Simulation summary

the reactant complex (RC) of the protolysis Pt(CH3O)(CH3)(CO)2(g) + CH3OH(g) → Pt(CH3O)2(CO)2(g) + CH4(g) (spin multiplicity 1) was studied in ωB97M-V//ωB97X-D3(BJ) (remark: not checked against measurements), where its ΔH(298 K) relative to separated reactants equals -36.2 kJ/mol. Within ωB97X-D3(BJ), the formation of RhH(Me-amd)F(CO)2 from Rh(Me-amd)(CO)2 and HF by gas-phase oxidative addition (Me-amd: N,N'-dimethylacetamidinate) (remark: a species has a lower, rearranged form) is found to have a net atomic charge of Rh in the product from Hirshfeld population analysis of 0.42 e. RuO4 adsorbed on Al/Ru-terminated RuAl(110) was studied in rev-vdW-DF2, where its d_min(Ru_ads-Ru_surf) equals 2.44 Å, its shortest interfacial Ru–Al bond, adsorbate Ru to surface Al equals 2.81 Å, its shortest interfacial O–Al bond, adsorbate O to surface Al equals 1.90 Å, its shortest interfacial O–Ru bond, adsorbate O to surface Ru equals 2.26 Å and its length of the Ru–O bond in the adsorbed state equals 2.15 Å. the oxidative addition Pt(CH3)2(CO)(g) + SiH2Cl2(g) → Pt(SiH2Cl)(CH3)2Cl(CO)(g) was studied in transition-state theory with Eckart tunneling on r2SCAN-D4//ωB97X-D3(BJ) (remark: the same calculation in ωB97M-V missed its lab check on rates; overstated, as the saddle lies below the reactants; may be far slower at low pressure), where its log₁₀ of the rate coefficient in cm³ molecule⁻¹ s⁻¹ at 100 °C in the high-pressure limit equals -12.8, its log₁₀ of the rate coefficient in cm³ molecule⁻¹ s⁻¹ at 200 °C in the high-pressure limit equals -13.4, its log₁₀ of the rate coefficient in cm³ molecule⁻¹ s⁻¹ at 300 °C in the high-pressure limit equals -13.8 and its log₁₀ of the rate coefficient in cm³ molecule⁻¹ s⁻¹ at 400 °C in the high-pressure limit equals -14.0. A Ga atom (bonded to 4 O; 3.80 Å from the defect) at an O vacancy holding one H (charge +1; as H on metal; the missing O was bonded to 2 Ga and 1 Zn; nearest metals Zn at 1.6 Å, Ga at 1.7 Å, Ga at 3.1 Å, Ga at 3.1 Å and Ga at 3.3 Å) in amorphous In-Ga-Zn-O (In:Ga:Zn = 1:4:1) was studied in r²SCAN (remark: such values missed their lab check; a learned potential made the glass), where its ⁷¹Ga NMR quadrupolar coupling parameter C_Q equals 23.6 MHz and its EFG asymmetry parameter η equals 0.58. Within r²SCAN, interstitial Zn at the As core of the perfect 60° dislocation in GaAs (F-43m) (Burgers vector 1/2⟨110⟩, line along ⟨110⟩, glide plane (111), core structure: glide set, with a 5/7 ring and a single period, one defect per 16.0 Å of line) is found to have a nearest-neighbor distance of Zn at the dislocation core, charge state 0 of 2.45 Å, a Loewdin partial charge of the zinc atom at the dislocation core, for overall defect charge 0 of 1.20 e, a distance of the lowest-energy site from the dislocation core centre, charge state 0 of 3.8 Å and an excess Voronoi volume of its most stable site in the clean dislocation core, for charge state 0 of 8.7 %. Within HSE06 on r2SCAN geometries, an In atom (with a share of the trapped electrons; neighbours O at 2.15, 2.16, 2.21, 2.21 and 2.32 Å; nearest metal In at 2.96 Å; 2.12 Å from the defect) at an O vacancy (charge 0; the missing O was bonded to 4 In; nearest metals In at 1.8 Å, In at 2.1 Å, In at 2.2 Å, In at 2.8 Å and In at 3.5 Å) in amorphous In-Ga-Zn-O (In:Ga:Zn = 4:1:1) (remark: such values missed their lab check, which had only other elements; a learned potential made the glass; includes a lasting rearrangement of the glass) is found to have a ¹¹⁵In NMR quadrupolar coupling parameter C_Q of -216 MHz and an EFG asymmetry parameter η of 0.27. Within PBE0-D3(BJ)//ωB97X-D3(BJ) (ωB97X-V for some structures), the gas-phase reaction Ni(tmeda)Cl2 + OH → Ni(CH3N(CH2)CH2CH2N(CH3)CH3)Cl2 + H2O (tmeda: tetramethylethylenediamine) (remark: the same calculation in ωB97M-V missed its lab check on activation energies; spin-contaminated) is found to have an enthalpy of the doublet transition state relative to the separated reactants at 298 K of 12.7 kJ/mol. the post-reaction complex of the ligand exchange WBr5 + Al(CH3)3 → W(CH3)Br4 + Al(CH3)2Br in the gas phase (doublet spin state) was studied in ωB97M-V//ωB97X-D3(BJ) (remark: not checked against measurements; strong spin-orbit coupling is left out), where its ΔH(298 K) relative to separated reactants equals -154.6 kJ/mol. The reaction N(g) → N(surface) on initially bare Nb(110), after adsorbing 19.6 N per nm² (0.92 nm² cell) was studied in r2SCAN+rVV10 (remark: this method missed its lab check), where its average reaction energy from zero to this coverage equals -7.49 eV. Within r²SCAN, an O atom (bonded to 3 In; to 4 In without the defect; 2.73 Å from the defect) at an O vacancy holding one H (charge -1; as H on metal; the missing O was bonded to 4 In; nearest metals In at 1.7 Å, In at 2.3 Å, In at 2.4 Å, In at 2.7 Å and In at 3.2 Å) in amorphous indium-gallium oxide (3:1 In:Ga) (remark: not checked against measurements; a learned potential made the glass; it may ionize in a larger cell; metals trap two of the electrons, and in HSE06 such forms are almost never as stable as charge +1; without the cell's charged background, about 0.2 eV higher per unit of positive charge; with the core hole its sign may differ) is found to have an initial-state O 1s binding energy relative to the average for oxygen in the defect-free film of 0.10 eV and an O 1s binding energy shift without final-state effects, relative to the same atom in the absence of the defect of -0.26 eV. Within ωB97M-V//r2SCAN+rVV10, the reaction PH3(g) + CH3* → PH2* + CH4(g) (exchange with a surface group; the molecule's H atom bonds to the surface group's C atom, and the rest of the molecule stays on the surface) at a surface In atom on otherwise clean InAs(110) (a neighbouring As bears H, 1.57 nm² cell) (remark: not checked against measurements) is found to have an adsorption energy prior to reaction, negative for binding of -0.77 eV, an E_rxn (separated products vs. separated reactants) of -0.85 eV, a product-complex energy relative to the separated reactants (products adsorbed, not yet desorbed) of -1.13 eV and a desorption energy of the gaseous product of 0.28 eV. 4H-SiC:V (P63mc, 1.56% of Si sites, [V] = 7.6×10²⁰ cm⁻³) (periodically repeated neutral dopants, k site coordinated by 4 C, r2SCAN lattice constants of the pristine host, site symmetry m, no SOC) was studied in HSE06 on r2SCAN geometries (remark: not checked against measurements; another form is close in energy, and other methods may prefer it), where its calculated mean energy of the lowest spin-majority V d level within the gap, measured from the valence-band maximum equals 0.29 eV, its calculated bottom of the lowest majority-spin V d level in the gap (above the valence band edge) equals 0.27 eV, its calculated upper edge of the lowest majority-spin V d gap state, relative to the VBM equals 0.35 eV, its occupancy of the lowest-lying majority-spin V d gap state equals 100 % and its share on V of the lowest majority-spin V d level in the gap equals 70 %. La- and H-doped o-Hf0.5Zr0.5O2 (Pca2₁), La on 3.12% of cation sites and H on 1.56% of anion sites (zero stress, one Zr16Hf15LaO63H special quasirandom structure (SQS)) was studied in r²SCAN (remark: not checked against measurements), where its bulk modulus K (VRH) equals 206 GPa and its isotropic aggregate shear modulus, (G_V + G_R)/2 equals 107 GPa. Au diffusion by exchange with a vacancy in VN (vanadium mononitride) (P-6m2, hexagonal) (at a N lattice site with a paired N vacancy, rich limits bounded by the pure elements or by spontaneously forming vacancies, no competing compounds included) was studied in RPBE on r2SCAN geometries (remark: the same calculation in r2SCAN missed its lab check; an upper bound; diffusion in real samples may be far faster), where its activation energy for diffusion including vacancy formation in the vanadium-rich limit equals 3.28 eV and its activation energy for diffusion including vacancy formation in the nitrogen-rich limit equals 5.22 eV. Within r2SCAN on HSE06 geometries, the point defect Cr_C in cubic diamond (carbon) (charge -1, spin 1/2, about D2d symmetry, nucleus: C with 3 C at 1.50 Å and 1 Cr at 1.78 Å, 1.78 Å from the atom with the most spin, mean of 4 alike) is found to have a local spin population from Voronoi analysis of -0.004 electrons. Within r2SCAN with half a core hole, an O atom (of a hydroxyl; neighbours Ga at 1.90 Å (which has 4 O), Zn at 2.19 Å (4 O), Zn at 2.41 Å (4 O); H at 0.991 Å; 0.99 Å from the defect) at interstitial H (charge +1; as a hydroxyl; nearest metals Zn at 2.4 Å, Ga at 2.5 Å, Zn at 2.6 Å, Zn at 2.6 Å and Zn at 2.8 Å) in amorphous gallium-zinc oxide (1:5 Ga:Zn) (1 eV line broadening, absolute energy scale set by the measured peak of ZnO) (remark: not checked against measurements; a learned potential made the glass; includes a lasting rearrangement of the glass) is found to have a cross section at the 1st of 3 maxima in the O K-edge NEXAFS spectrum of 1.17 Mb, an O K-edge XANES peak height (absolute cross section, 2nd of 3 peaks) of 1.13 Mb and an O K-edge XANES intensity at the top of peak 3 of 3 (as a cross section) of 0.53 Mb. interstitial oxygen close to the interface of SiO2 with the (11-20) face of 4H-SiC (1.4 Å into the 4H-SiC from interface 1, bonded to 2 Si at charge +2, bonded to 3 Si at charge -2, Fermi level at the VBM of 4H-SiC, against O2 molecules) was studied in HSE06 (remark: one site in one model; includes a wider rearrangement of the stack; its rebonding leaves an atom further out short of a bond; the defect moves or rebonds away from this site; not checked against measurements), where its formation energy of the defect with charge q = +2 equals -1.90 eV and its formation energy of the defect with charge q = +1 equals -1.96 eV. An O atom (bonded to 1 In and 2 Zn; 3.04 Å from the defect) at an O vacancy holding two H (charge 0; as two H on metals; the missing O was bonded to 1 In, 1 Ga and 2 Zn; nearest metals In at 2.1 Å, Zn at 2.1 Å, Zn at 2.1 Å, Ga at 2.5 Å and Zn at 3.4 Å) in amorphous In-Ga-Zn-O (In:Ga:Zn = 1:1:2) was studied in HSE06 on r2SCAN geometries (remark: such values missed their lab check; a learned potential made the glass), where its C_Q(¹⁷O) equals 4.37 MHz. The recoil ejection of Cl from the surface of rearranged form of amorphous Al2O3 with OH, then modified (added HCl: 3.6 per nm²) (kick along the outward normal to the Cl atom, which has no covalent bonds to the surface and is outermost, 1.11 nm² cell at 0 K, one trajectory after a recoil of 6.957 eV) was studied in r2SCAN molecular dynamics (remark: a learned potential made the glass), where its restoring force on the chlorine atom at t = 68.68 fs equals 0.82 eV/Å, its restoring force on the chlorine atom at t = 82.18 fs equals 0.62 eV/Å and its restoring force on the chlorine atom at t = 95.68 fs equals 0.45 eV/Å. The point defect Ni_Hf in m-hafnium dioxide (300 K, defect conc. 1E20/cm3, q = -2, 2 unpaired e⁻, relaxation-time approx., excl. free-carrier scattering) was studied in r2SCAN + T-matrix and Boltzmann transport (remark: this method missed its lab check on dopants that give free carriers; the defect's scattering is probably a little low; leaves out scattering by the defect's spin or reorientation; the host's anharmonic force constants fit less well than usual), where its 50% accumulation frequency of the lattice thermal conductivity equals 2.2 THz and its phonon mean free path (MFP) at which cumulative κ reaches 50% of the total equals 39 nm. Mo(CH3NCH2)/Mo3Si(110) (Si-terminated, Si precoverage 17.7 nm⁻²) (supercell area of 1.35 nm²) was studied in rev-vdW-DF2 (remark: the surface itself rearranges; the search may have missed a lower arrangement of the layer), where its total net Bader charge summed over the adsorbate atoms equals -0.21 e, its work-function difference between the surface with and without the adsorbate equals -0.61 eV and its harmonic ν_max of the adsorbate equals 3052 cm⁻¹. The band of the symmetric C-H stretch of CH2 bonded to C and Ir (mixed with the antisymmetric C-H stretch of CH3 bonded to C; one mode per cell) at the reacting site before the step ZnEt* → Zn* + Et* (earlier: ZnEt2 dissociates at its bond to Et) on pristine Ir(111) slab (1.0 nm² surface cell) was studied in rev-vdW-DF2 (remark: not checked against measurements), where its IR intensity per cell with the field normal to the surface equals 3.2 km/mol. Within PBEsol, substitutional Re on the Rh site at the 1/2⟨110⟩ edge dislocation in Rh (metallic rhodium) (Fm-3m, cubic) (b = 1/2⟨110⟩, ξ ∥ ⟨112⟩, (111) glide plane, defect repeated periodically every 9.3 Å along the line) (remark: the same calculation in r2SCAN missed its lab check in other metals) is found to have a defect–dislocation interaction energy, with attraction counted as positive of 0.16 eV.